Ga substituting for Ti in L12 TiPd3 (Pm-3m) (1 in 8) was studied in r²SCAN (remark: doubtful), where its density of states within about 0.4 eV of the Fermi level equals 0.277 states/eV per atom.
a NpAsTe(1 0 0) slab (P4/nmm) (d_slab = 6.1 Å) was studied in GGA-PBEsol, where its magnetic moment equals 1.1 μB per atom.
Within HSE06, Nb at the Ti position in intermetallic TiCoPtAl (R3m) (1/8 substitution) is found to have a calculated widest gap near the Fermi level of 0.434 eV and a calculated gap between filled and empty levels of 0.000 eV.
potassium sodium uranium chloride (K₂NaUCl₆) (Fm-3m) was studied in r²SCAN, where its formation energy equals -2.2 eV per atom.
The (100) surface of zircon-type LuVO4 (I41/amd) (10.5 Å film) was studied in r2SCAN+D3(BJ)-ATM, where its electron affinity equals 4.5 eV.
The (1 0 0) face of zirconium tungsten germanide (Zr₂WGe₂) (P4/mbm) (d_slab = 13.6 Å) was studied in GGA-PBEsol, where its density of states within about 0.2 eV of the Fermi level equals 0.662 states/eV per atom.
A neutral O vacancy (1-fold site) in scandium indium tungsten oxide (ScInW₂O₈) (P-3m1) (supercell size: 36 atoms, reference: pure elements) was studied in HSE06, where its formation energy equals 4.6 eV.
intermetallic Au₃Cu (Pmmm) was studied in LDA, where its density of states within about 0.2 eV of the Fermi level equals 0.284 states/eV per atom and its mean Fermi velocity equals 10.42 10⁵ m/s.
Within PBEsol+DMFT, S at the Te position (site 6 of 7) in VMo₃SeTe₇ (P3m1) (1/21 substitution) is found to have a largest lasting moment of a d shell in the paramagnet of 0.708 μB and a largest instantaneous moment of a d shell of 1.966 μB.
Within r²SCAN, an intermetallic ScZrRuFe(1 1 0) slab (F-43m) (d_slab = 8.9 Å) is found to have a calculated band gap of 0.0 eV.
Sn at the Sb position (site 2 of 2) in ordered Cs₀.₅Na₀.₅MgSb (P4mm) (1/8 substitution) was studied in optB86b-vdW (remark: doubtful: it includes the strain energy of another functional's geometry), where its substitution energy equals 1.3 eV.
Within GGA-PBEsol, P substituting for Ge in Ca2GaGeAs (P21/m) (1 in 6) (remark: doubtful: it relaxed to a cell whose proportions differ from the given one's by over 8%) is found to have a substitution energy of -0.4 eV.